DFT results

HSE06@PBE gives LaYAl2O6 [R32] a theoretical energy gap of 6.70 eV.
GGA-PBE predicts that Ag2InGaTe4 [C2] has a mean atomic volume of 33.3 Å3/atom.